Computed values

Compound & System & Method & Remark & Result \\
\hline
molecularly adsorbed H(acac) on Mo(111) & Hacac: acetylacetone (enol) & detailed balance with unit sticking on rev-vdW-DF2 & this method missed its lab check on binding energies & log10 of the thermal desorption rate constant k$_{des}$ in s⁻¹ at 200 °C -7.4; log10 of the thermal desorption rate constant k$_{des}$ in s⁻¹ at 300 °C -2.8; log10 of the thermal desorption rate constant k$_{des}$ in s⁻¹ at 400 °C 0.4 \\
HN(CH$_3$)$_2$ on the silicon-terminated IrSi(011) surface, Miller index referred to axes b < a < c & - & RPBE//rev-vdW-DF2 & the same calculation in rev-vdW-DF2 missed its lab check on binding energies & harmonic Gibbs free energy of adsorption at 10 Pa and 200 °C 0.43 eV; harmonic Gibbs free energy of adsorption at 10 Pa and 300 °C 0.68 eV; harmonic Gibbs free energy of adsorption at 10 Pa and 400 °C 0.93 eV \\
an isolated pair of neutral O and W atoms & lowest electronic state found, classical scattering by the repulsive part of the potential, by centre-of-mass energy & scalar-relativistic r²SCAN & not checked against measurements & diffusion cross section at 100 eV 2.72 Å²; diffusion cross section at 300 eV 1.72 Å²; diffusion cross section at 1000 eV 0.914 Å²; diffusion cross section at 3000 eV 0.445 Å² \\
aq. reaction forming V(O)(OH)$_3$ plus V(O)(OH)$_2$(OOH) from H$_2$O$_2$ plus V(O)(OH)$_2$(OV(O)(OH)$_2$) & undissociated molecules at 1 mol/L in pure water, no explicit solvent & LC-ωPBE-D3(BJ)/SMD//B3LYP-D4 & checked against only a few measurements & G(products) − G(reactants) at 25 °C 10.3 kJ mol⁻¹ \\
interstitial Li in amorphous Ga$_2$O$_3$ & charge +1, mean over cells & PBEsol on r²SCAN geometries & not checked against measurements; a learned potential made the glass & effective migration barrier over 10 Å, measured from the lowest site 1.72 eV \\
gas-phase reaction Hf(NMe2)4(py) → Hf(NMe2)4 + pyridine & py: pyridine & PBE0-D3(BJ) & not checked against measurements & DH_298 (bond dissociation enthalpy) 55.9 kJ mol⁻¹; ΔS(298 K, 1 bar) for the reaction 188 J/(mol K) \\
α-cristobalite SiO$_2$ (101) with silanol number α$_{OH}$ = 4.9 nm⁻² (single silanols) & C atom (bonded to 3 H and Al; C-Al 1.94 Å) of intact adsorbed AlMe2Cl, coverage 0.61 per nm² & PBEsol ΔSCF on r²SCAN+rVV10 geometries & its lab check passed, but had no case like this & E$_B$(C 1s) (adsorbate-free surface E$_{vac}$ = 0, calibrated to one experimental line) 288.86 eV \\
F(ads) on IrAl(110), Al/Ir-terminated & - & RPBE//rev-vdW-DF2 & the same calculation in rev-vdW-DF2 missed its lab check & energy of adsorption (negative = exothermic) -4.11 eV; formation energy relative to HF(g) and H$_2$(g) -0.43 eV \\